Computed values

compound	space group	case	theory	remark	result	expt.
Cu3Au-type PtNi3	-	-	PBEsol+DMFT	-	maximum dynamically screened moment of a d shell in the paramagnetic state 0.328 Bohr magnetons; largest instantaneous d-electron local moment 1.056 Bohr magnetons; mass enhancement m*/m 2.011	-
RbScO2	P63/mmc	+2% uniaxial strain along [1-100]	MS0	-	strain energy 4.022 meV per atom; applied uniaxial stress (σ > 0 for tension) 3.869 GPa	-
cubic inverse perovskite Sr3SiO	-	-	LDA	-	frequency of the lowest Γ-point optical mode (negative values denote imaginary frequencies) 67.35 cm^-1	-
TaPd6Al	P4/mmm	-	MACE-MPA-0 (machine-learned potential)	-	volume per atom 15.3 A^3/atom	-
BiTeF	#156	[11-20] axis strained uniaxially by -0.8%	rVV10	doubtful: it relaxed to a cell whose proportions differ from the given one's by over 8%	frequency of the lowest Γ-point optical mode (negative values denote imaginary frequencies) 79.00 cm^-1	-
tin monoxide	#29	-	HISS	-	calculated E_g (direct) 3.082 eV	SnO (P4/nmm): smallest direct gap = 2.5 eV
CsSrTlCl6	#149	-	HSE06	-	calculated band gap 3.84 eV	-
ZrTiPbO2	#63	-	r2SCAN	-	DOS within ~0.4 eV of E_F 0.456 states/eV per atom; spin polarisation near the Fermi level 60.42 %; frequency of the highest optical mode at Γ in the computed cell 589.2 cm^-1; highest spin magnetic moment among all atomic sites 0.880 Bohr magnetons; mixing energy relative to Zr2PbO2 and Ti2PbO2 in the I4/mmm structure -1.348 meV per atom	-
Sr2AgGa	Amm2	-	MACE-MPA-0 (machine-learned potential)	doubtful: it relaxed to a cell whose proportions differ from the given one's by over 8%	G_H 10.17 GPa; Young's modulus E in the Hill approximation 26.72 GPa; Poisson's ratio from the Hill-averaged bulk and shear moduli 0.314; polycrystalline longitudinal elastic wave velocity v_l 2.845 km/s; transverse sound velocity v_t of the polycrystalline aggregate 1.481 km/s; θ_D from elastic constants 156.1 K	-
NiInCu2	#119	-	PBEsol	-	single-crystal elastic constant C13 141.2 GPa; single-crystal elastic constant C33 169.3 GPa; single-crystal elastic constant C44 75.01 GPa; orientationally averaged unscreened plasma frequency 7.198 eV; ω_p (basal plane) 6.835 eV; Drude plasma frequency for light polarized along c 7.875 eV	-
Sc8In	#139	-	PET-OMat-S (machine-learned potential)	-	frequency of the lowest Γ-point optical mode (negative values denote imaginary frequencies) 105.5 cm^-1	-
CdSbO2F	#11	-0.5% (100) biaxial strain	SevenNet-l3i5+D3(BJ) (machine-learned potential)	-	volume per atom 15.6 A^3/atom	-